Simulation summary

supported Sn_4 cluster on bare GaN(10-10), most stable configuration found, no reaction with the surface | rev-vdW-DF2 (remark: the same calculation in r2SCAN+rVV10 missed its lab check; the program warned about an electronic state) | binding energy per atom relative to free atoms (positive = bound): 3.51 eV
Pt_3 cluster on an h-BN monolayer, most stable configuration found, no reaction with the surface | rev-vdW-DF2 (remark: the same calculation in r2SCAN+rVV10 missed its lab check; the program warned about an electronic state) | binding energy per atom relative to free atoms (positive = bound): 3.15 eV
Cu_4 on H-terminated Si(100)-(2×1), one H per dimer atom, most stable configuration found, no reaction with the surface | HSE06+D3(BJ)//r2SCAN+rVV10 (remark: the same calculation in r2SCAN+rVV10 missed its lab check; rests on an intact structure that is metastable against reacting with the surface; the flat form isn't level) | binding energy per atom relative to free atoms (positive = bound): 2.31 eV | fragmentation energy, N → 2 + 2 atoms, both fragments adsorbed: 0.80 eV
4-atom W cluster on the bare m-HfO2(-111) surface, most stable configuration found, no reaction with the surface | HSE06+D3(BJ)//r2SCAN+rVV10 (remark: the same calculation in r2SCAN+rVV10 missed its lab check) | binding energy per atom relative to free atoms (positive = bound): 5.00 eV
a 6-atom Pt cluster on Ru(0001), lowest form found, unreacted with the surface | DFT (PBEsol) (remark: the same calculation in r2SCAN+rVV10 missed its lab check; a larger cell may hold a lower, longer shape; the program warned about an electronic state) | binding energy per atom relative to free atoms (positive = bound): 6.33 eV
a 5-atom Sn cluster on hydroxylated α-Al2O3(0001), with 15.3 bridging OH per nm², lowest form found, unreacted with the surface | DFT (PBEsol) (remark: the same calculation in r2SCAN+rVV10 missed its lab check; the program warned about an electronic state) | binding energy per atom relative to free atoms (positive = bound): 2.86 eV
supported Sn_3 cluster on bare TiN(100), most stable configuration found, no reaction with the surface | DFT (PBEsol) (remark: the same calculation in r2SCAN+rVV10 missed its lab check; the program warned about an electronic state) | binding energy per atom relative to free atoms (positive = bound): 3.26 eV
supported Sn_4 cluster on bare MgO(100), most stable configuration found, no reaction with the surface | HSE06+D3(BJ)//r2SCAN+rVV10 (remark: the same calculation in r2SCAN+rVV10 missed its lab check; the flat form isn't level) | binding energy per atom relative to free atoms (positive = bound): 2.87 eV | fragmentation energy, N → 2 + 2 atoms, both fragments adsorbed: 1.72 eV